Calculated properties

thermal ALD of TiSi2 on Si-terminated C49-TiSi2(021) (axes a < c < b) from Ti(C6H6)2, then SiH2Cl2, doses: 10 Pa for 2 s then 100 Pa for 10 s, with 5 s purges | a mean-field microkinetic model on rev-vdW-DF2 (worse than guessing on published processes) (remark: this model missed its lab check; growth from the precursor alone may be false; the model has no sink for the precursor's carbon, so any that stays limits growth; some by-products' volatility is assumed; no growth of TiSi2, with solid C favoured; that may be false, as this functional puts deposition too far uphill; not yet steady; the lack of growth may be false, as a ligand can't leave in the model) | net Si growth per cycle (300 °C): 0.00 atoms/nm² | net Ti growth per cycle (300 °C): 0.00 atoms/nm²
thermal ALD of TaSi2 on Si-terminated TaSi2(10-12) from TaH3Cp2, then Si3H8, doses: 10 Pa for 2 s then 100 Pa for 10 s, with 5 s purges | a mean-field microkinetic model on rev-vdW-DF2 (worse than guessing on published processes) (remark: this model missed its lab check; the model has no sink for the precursor's carbon, so any that stays limits growth; saturation is unsure, as dense layers rebuild the surface; no growth of TaSi2, with solid SiC favoured; that may be false, as this functional puts deposition too far uphill) | net Si growth per cycle (400 °C): 0.00 atoms/nm² | net Ta growth per cycle (400 °C): 0.00 atoms/nm²
thermal ALD of Ti5Si3 on Si/Ti-terminated Ti5Si3(0001) from TiCpCl3, then SiH2I2, doses: 10 Pa for 2 s then 100 Pa for 10 s, with 5 s purges | a mean-field microkinetic model on RPBE//rev-vdW-DF2 (worse than guessing on published processes) (remark: this model missed its lab check; the model has no sink for the precursor's carbon, so any that stays limits growth; no growth of Ti5Si3, with solid SiC favoured; that may be false, as this functional puts deposition too far uphill) | net Si growth per cycle (400 °C): 0.00 atoms/nm² | net Ti growth per cycle (400 °C): 0.00 atoms/nm²